Relaxed structures from a DFT study of SiCl2F adsorbed on Co/Si-terminated CoSi2(110)

They can include metastable forms and reference structures, such as a clean host or a free molecule. Learned potentials proposed many of the starting structures, and made any amorphous part.

A slab (Cl2Co30FSi61), relaxed in rev-vdW-DF2 with the first 54 atoms held:
94
Lattice="11.3475 0 0 -3.7825 10.6985 0 0 0 25" pbc="T T F"
Co 0 0 6
Si 6.935 0.446 6
Si 9.456 1.337 6
Co 5.043 1.783 6
Si 0.63 2.229 6
Si 3.152 3.12 6
Co -1.261 3.566 6
Si 5.674 4.012 6
Si 8.195 4.904 6
Co 3.783 5.349 6
Si -0.63 5.795 6
Si 1.891 6.687 6
Co -2.522 7.132 6
Si 4.413 7.578 6
Si 6.935 8.47 6
Co 2.522 8.915 6
Si -1.891 9.361 6
Si 0.63 10.253 6
Si 1.261 0.446 7.891
Co 8.195 0.892 7.891
Si 3.783 1.337 7.891
Si 6.304 2.229 7.891
Co 1.891 2.675 7.891
Si 8.826 3.12 7.891
Si 0 4.012 7.891
Co 6.935 4.458 7.891
Si 2.522 4.904 7.891
Si 5.043 5.795 7.891
Co 0.63 6.241 7.891
Si 7.565 6.687 7.891
Si -1.261 7.578 7.891
Co 5.674 8.024 7.891
Si 1.261 8.47 7.891
Si 3.782 9.361 7.891
Co -0.63 9.807 7.891
Si 6.304 10.253 7.891
Co 0 0 9.783
Si 6.935 0.446 9.783
Si 9.456 1.337 9.783
Co 5.043 1.783 9.783
Si 0.63 2.229 9.783
Si 3.152 3.12 9.783
Co -1.261 3.566 9.783
Si 5.674 4.012 9.783
Si 8.195 4.904 9.783
Co 3.783 5.349 9.783
Si -0.63 5.795 9.783
Si 1.891 6.687 9.783
Co -2.522 7.132 9.783
Si 4.413 7.578 9.783
Si 6.935 8.47 9.783
Co 2.522 8.915 9.783
Si -1.891 9.361 9.783
Si 0.63 10.253 9.783
Co 8.2 0.906 11.619
Co 6.924 4.46 11.594
Co 0.631 6.244 11.612
Co 5.687 8.021 11.613
Si 1.249 0.443 11.686
Si 3.785 1.339 11.69
Si 6.302 2.235 11.697
Co 1.876 2.683 11.695
Si 8.851 3.133 11.735
Si -0.043 4.008 11.728
Si 2.53 4.924 11.7
Si 5.034 5.798 11.707
Si 7.577 6.694 11.699
Si -1.279 7.567 11.694
Si 1.291 8.459 11.705
Si 3.795 9.364 11.695
Co -0.631 9.796 11.709
Si 6.306 10.252 11.686
Si 0.542 2.206 13.512
Si 3.23 3.154 13.497
Si 8.061 4.885 13.499
Si -0.557 5.847 13.486
Si -1.991 9.289 13.504
Si 0.731 10.277 13.491
Co 7.543 10.682 13.542
Si 7 0.452 13.574
Si 9.405 1.327 13.569
Co 5.067 1.794 13.556
Si 5.721 4.047 13.595
Co 3.785 5.384 13.57
Si 1.863 6.674 13.57
Si 4.514 7.612 13.575
Si 6.908 8.415 13.584
Co 2.564 8.894 13.566
Co 10.048 3.64 13.685
Co 8.844 7.036 13.662
Si 9.047 6.418 15.803
Cl 9.792 4.282 16.017
F 7.732 6.296 16.724
Cl -0.951 7.418 17.027

A slab (Cl2Co30FSi61), relaxed in rev-vdW-DF2 with the first 54 atoms held:
94
Lattice="11.3475 0 0 -3.7825 10.6985 0 0 0 25" pbc="T T F"
Co 0 0 6
Si 6.935 0.446 6
Si 9.456 1.337 6
Co 5.043 1.783 6
Si 0.63 2.229 6
Si 3.152 3.12 6
Co -1.261 3.566 6
Si 5.674 4.012 6
Si 8.195 4.904 6
Co 3.783 5.349 6
Si -0.63 5.795 6
Si 1.891 6.687 6
Co -2.522 7.132 6
Si 4.413 7.578 6
Si 6.935 8.47 6
Co 2.522 8.915 6
Si -1.891 9.361 6
Si 0.63 10.253 6
Si 1.261 0.446 7.891
Co 8.195 0.892 7.891
Si 3.783 1.337 7.891
Si 6.304 2.229 7.891
Co 1.891 2.675 7.891
Si 8.826 3.12 7.891
Si 0 4.012 7.891
Co 6.935 4.458 7.891
Si 2.522 4.904 7.891
Si 5.043 5.795 7.891
Co 0.63 6.241 7.891
Si 7.565 6.687 7.891
Si -1.261 7.578 7.891
Co 5.674 8.024 7.891
Si 1.261 8.47 7.891
Si 3.782 9.361 7.891
Co -0.63 9.807 7.891
Si 6.304 10.253 7.891
Co 0 0 9.783
Si 6.935 0.446 9.783
Si 9.456 1.337 9.783
Co 5.043 1.783 9.783
Si 0.63 2.229 9.783
Si 3.152 3.12 9.783
Co -1.261 3.566 9.783
Si 5.674 4.012 9.783
Si 8.195 4.904 9.783
Co 3.783 5.349 9.783
Si -0.63 5.795 9.783
Si 1.891 6.687 9.783
Co -2.522 7.132 9.783
Si 4.413 7.578 9.783
Si 6.935 8.47 9.783
Co 2.522 8.915 9.783
Si -1.891 9.361 9.783
Si 0.63 10.253 9.783
Co 8.198 0.882 11.607
Co 6.919 4.461 11.604
Co 0.645 6.244 11.647
Co 5.673 8.029 11.605
Si 1.264 0.449 11.663
Si 3.809 1.344 11.703
Si 6.319 2.229 11.686
Co 1.897 2.681 11.748
Si 8.813 3.115 11.677
Si -0.02 4.036 11.673
Si 2.542 4.924 11.704
Si 5.038 5.808 11.697
Si 7.556 6.688 11.678
Si -1.259 7.549 11.672
Si 1.29 8.463 11.706
Si 3.784 9.357 11.709
Co -0.623 9.806 11.745
Si 6.308 10.25 11.701
Si 0.481 2.198 13.444
Si -2.025 9.296 13.443
Si 3.298 3.177 13.478
Co 10.042 3.571 13.53
Si 8.127 4.882 13.54
Si -0.655 5.788 13.521
Si 1.894 6.688 13.532
Co 8.802 7.106 13.531
Si 0.778 10.294 13.476
Co 0.009 0.003 13.595
Si 7.032 0.46 13.587
Si 9.394 1.315 13.582
Co 5.111 1.802 13.563
Si 5.744 4.06 13.575
Co 3.807 5.395 13.578
Si 4.523 7.617 13.58
Si 6.872 8.443 13.589
Co 2.57 8.899 13.585
Si 0.657 0.235 15.702
Cl 1.287 2.2 16.277
Cl -1.415 9.799 16.296
F 7.17 10.579 16.867

A slab (Cl2Co30FSi61), relaxed in rev-vdW-DF2 with the first 54 atoms held:
94
Lattice="11.3475 0 0 -3.7825 10.6985 0 0 0 25" pbc="T T F"
Co 0 0 6
Si 6.935 0.446 6
Si 9.456 1.337 6
Co 5.043 1.783 6
Si 0.63 2.229 6
Si 3.152 3.12 6
Co -1.261 3.566 6
Si 5.674 4.012 6
Si 8.195 4.904 6
Co 3.783 5.349 6
Si -0.63 5.795 6
Si 1.891 6.687 6
Co -2.522 7.132 6
Si 4.413 7.578 6
Si 6.935 8.47 6
Co 2.522 8.915 6
Si -1.891 9.361 6
Si 0.63 10.253 6
Si 1.261 0.446 7.891
Co 8.195 0.892 7.891
Si 3.783 1.337 7.891
Si 6.304 2.229 7.891
Co 1.891 2.675 7.891
Si 8.826 3.12 7.891
Si 0 4.012 7.891
Co 6.935 4.458 7.891
Si 2.522 4.904 7.891
Si 5.043 5.795 7.891
Co 0.63 6.241 7.891
Si 7.565 6.687 7.891
Si -1.261 7.578 7.891
Co 5.674 8.024 7.891
Si 1.261 8.47 7.891
Si 3.782 9.361 7.891
Co -0.63 9.807 7.891
Si 6.304 10.253 7.891
Co 0 0 9.783
Si 6.935 0.446 9.783
Si 9.456 1.337 9.783
Co 5.043 1.783 9.783
Si 0.63 2.229 9.783
Si 3.152 3.12 9.783
Co -1.261 3.566 9.783
Si 5.674 4.012 9.783
Si 8.195 4.904 9.783
Co 3.783 5.349 9.783
Si -0.63 5.795 9.783
Si 1.891 6.687 9.783
Co -2.522 7.132 9.783
Si 4.413 7.578 9.783
Si 6.935 8.47 9.783
Co 2.522 8.915 9.783
Si -1.891 9.361 9.783
Si 0.63 10.253 9.783
Co 8.187 0.892 11.592
Co 1.894 2.674 11.614
Co 6.953 4.455 11.613
Co 5.675 8.031 11.62
Si 1.238 0.446 11.694
Si 3.796 1.359 11.703
Si 6.301 2.234 11.702
Si 8.86 3.132 11.737
Si -0.034 3.99 11.729
Si 2.548 4.893 11.703
Si 5.055 5.794 11.695
Co 0.626 6.223 11.692
Si 7.567 6.687 11.686
Si -1.272 7.571 11.686
Si 1.266 8.463 11.691
Si 3.778 9.365 11.702
Co -0.639 9.811 11.708
Si 6.312 10.254 11.699
Si 9.341 1.274 13.497
Si 0.72 2.238 13.49
Si -0.705 5.763 13.516
Si 1.973 6.706 13.5
Co 8.801 7.131 13.544
Si -2.02 9.36 13.505
Si 0.724 10.292 13.486
Si 6.983 0.487 13.598
Co 5.052 1.821 13.569
Si 3.123 3.112 13.571
Si 5.771 4.05 13.575
Si 8.151 4.877 13.577
Co 3.82 5.33 13.565
Si 4.479 7.582 13.572
Si 6.884 8.488 13.568
Co 2.547 8.922 13.56
Co 11.298 0.084 13.662
Co 10.108 3.488 13.686
Si 11.064 0.695 15.803
Cl 10.286 2.819 16.017
F 1.036 0.843 16.716
Cl 5.96 10.375 17.037

A slab (Cl2Co30FSi61), relaxed in rev-vdW-DF2 with the first 54 atoms held:
94
Lattice="11.3475 0 0 -3.7825 10.6985 0 0 0 25" pbc="T T F"
Co 0 0 6
Si 6.935 0.446 6
Si 9.456 1.337 6
Co 5.043 1.783 6
Si 0.63 2.229 6
Si 3.152 3.12 6
Co -1.261 3.566 6
Si 5.674 4.012 6
Si 8.195 4.904 6
Co 3.783 5.349 6
Si -0.63 5.795 6
Si 1.891 6.687 6
Co -2.522 7.132 6
Si 4.413 7.578 6
Si 6.935 8.47 6
Co 2.522 8.915 6
Si -1.891 9.361 6
Si 0.63 10.253 6
Si 1.261 0.446 7.891
Co 8.195 0.892 7.891
Si 3.783 1.337 7.891
Si 6.304 2.229 7.891
Co 1.891 2.675 7.891
Si 8.826 3.12 7.891
Si 0 4.012 7.891
Co 6.935 4.458 7.891
Si 2.522 4.904 7.891
Si 5.043 5.795 7.891
Co 0.63 6.241 7.891
Si 7.565 6.687 7.891
Si -1.261 7.578 7.891
Co 5.674 8.024 7.891
Si 1.261 8.47 7.891
Si 3.782 9.361 7.891
Co -0.63 9.807 7.891
Si 6.304 10.253 7.891
Co 0 0 9.783
Si 6.935 0.446 9.783
Si 9.456 1.337 9.783
Co 5.043 1.783 9.783
Si 0.63 2.229 9.783
Si 3.152 3.12 9.783
Co -1.261 3.566 9.783
Si 5.674 4.012 9.783
Si 8.195 4.904 9.783
Co 3.783 5.349 9.783
Si -0.63 5.795 9.783
Si 1.891 6.687 9.783
Co -2.522 7.132 9.783
Si 4.413 7.578 9.783
Si 6.935 8.47 9.783
Co 2.522 8.915 9.783
Si -1.891 9.361 9.783
Si 0.63 10.253 9.783
Co 8.21 0.895 11.647
Co 1.891 2.679 11.605
Co 0.633 6.231 11.607
Co -0.646 9.81 11.604
Si 1.256 0.459 11.697
Si 3.774 1.338 11.678
Si 6.306 2.2 11.672
Si 8.855 3.114 11.706
Si 0.002 4.008 11.709
Co 6.941 4.456 11.745
Si 2.526 4.901 11.701
Si 5.046 5.798 11.663
Si 7.591 6.693 11.703
Si -1.246 7.578 11.686
Co 5.679 8.03 11.748
Si 1.248 8.464 11.677
Si 3.763 9.385 11.673
Si 6.324 10.273 11.703
Si 5.54 3.947 13.444
Si 4.264 7.547 13.445
Si 6.91 0.439 13.52
Si 9.459 1.338 13.532
Co 5.019 1.756 13.531
Si 8.344 4.945 13.476
Si 7.08 8.526 13.479
Co 2.477 8.92 13.53
Si 0.562 10.231 13.541
Co 0.024 0.046 13.578
Si 0.741 2.267 13.581
Si 3.09 3.094 13.588
Co -1.212 3.549 13.585
Co 3.791 5.352 13.595
Si -0.533 5.809 13.587
Si 1.829 6.664 13.582
Co -2.454 7.152 13.562
Si -1.821 9.41 13.575
Si 4.442 5.582 15.703
Cl 6.163 4.451 16.287
Cl 5.065 7.545 16.285
F 3.398 5.211 16.868

A slab (Cl2Co30FSi61), relaxed in rev-vdW-DF2 with the first 54 atoms held:
94
Lattice="11.3475 0 0 -3.7825 10.6985 0 0 0 25" pbc="T T F"
Co 0 0 6
Si 6.935 0.446 6
Si 9.456 1.337 6
Co 5.043 1.783 6
Si 0.63 2.229 6
Si 3.152 3.12 6
Co -1.261 3.566 6
Si 5.674 4.012 6
Si 8.195 4.904 6
Co 3.783 5.349 6
Si -0.63 5.795 6
Si 1.891 6.687 6
Co -2.522 7.132 6
Si 4.413 7.578 6
Si 6.935 8.47 6
Co 2.522 8.915 6
Si -1.891 9.361 6
Si 0.63 10.253 6
Si 1.261 0.446 7.891
Co 8.195 0.892 7.891
Si 3.783 1.337 7.891
Si 6.304 2.229 7.891
Co 1.891 2.675 7.891
Si 8.826 3.12 7.891
Si 0 4.012 7.891
Co 6.935 4.458 7.891
Si 2.522 4.904 7.891
Si 5.043 5.795 7.891
Co 0.63 6.241 7.891
Si 7.565 6.687 7.891
Si -1.261 7.578 7.891
Co 5.674 8.024 7.891
Si 1.261 8.47 7.891
Si 3.782 9.361 7.891
Co -0.63 9.807 7.891
Si 6.304 10.253 7.891
Co 0 0 9.783
Si 6.935 0.446 9.783
Si 9.456 1.337 9.783
Co 5.043 1.783 9.783
Si 0.63 2.229 9.783
Si 3.152 3.12 9.783
Co -1.261 3.566 9.783
Si 5.674 4.012 9.783
Si 8.195 4.904 9.783
Co 3.783 5.349 9.783
Si -0.63 5.795 9.783
Si 1.891 6.687 9.783
Co -2.522 7.132 9.783
Si 4.413 7.578 9.783
Si 6.935 8.47 9.783
Co 2.522 8.915 9.783
Si -1.891 9.361 9.783
Si 0.63 10.253 9.783
Co 8.196 0.886 11.605
Co 1.876 2.672 11.648
Co 6.95 4.455 11.604
Co 5.672 8.034 11.607
Si 1.232 0.453 11.706
Si 3.781 1.366 11.672
Si 6.313 2.227 11.679
Si 8.831 3.107 11.697
Si -0.02 3.992 11.704
Si 2.541 4.88 11.673
Si 5.057 5.801 11.676
Co 0.625 6.235 11.749
Si 7.55 6.686 11.686
Si -1.287 7.572 11.703
Si 1.258 8.467 11.663
Si 3.778 9.363 11.701
Co -0.638 9.808 11.745
Si 6.302 10.256 11.709
Si 2.04 6.718 13.446
Si 0.764 10.317 13.444
Co 5.068 1.81 13.532
Si 0.626 2.228 13.532
Si 3.179 3.129 13.52
Si 5.741 4.034 13.541
Co 3.828 5.346 13.528
Si -0.776 5.739 13.479
Si -2.039 9.32 13.477
Co 11.299 0.017 13.585
Si 6.997 0.473 13.588
Si 9.345 1.299 13.581
Co 10.062 3.521 13.578
Si 8.124 4.855 13.576
Co 8.758 7.113 13.562
Si 4.475 7.602 13.583
Si 6.836 8.455 13.588
Co 2.513 8.913 13.595
Si 1.865 8.681 15.703
Cl 1.24 6.716 16.281
Cl 0.15 9.811 16.297
F 2.916 9.046 16.865
